Simulation summary

HSE gives Ge7 La8 Si1 (Cm) a density of states within about 0.4 eV of the Fermi level of 0.607 states/eV per atom and an energy of mixing from LaGe and LaSi in the Cmcm structure of 2.042 meV/atom. MACE-MPA-0+D3(BJ) (machine-learned potential) predicts that Sn on the In site (site 6 of 6) in In6 S1 Se3 Te2 (P3m1) (sublattice concentration 1/18) has a substitution energy of 0.08 eV.